{"compound": "the reaction CoCl2* + SiH3* → CoCl* + SiH3Cl* on Co/Si-terminated CoSi(100)", "method": "rev-vdW-DF2", "d(Co–Cl) at the transition state for the bond being cleaved [Å]": 2.72, "Cl-Si separation at the saddle point for the nascent bond [Å]": 2.81, "abs(ν_imag) at the TS, rigid slab [1/cm]": 140, "Bader charge on the adsorbate in the transition state (net) [e]": -0.69, "zero-point energy contribution to the forward activation barrier [eV]": -0.01}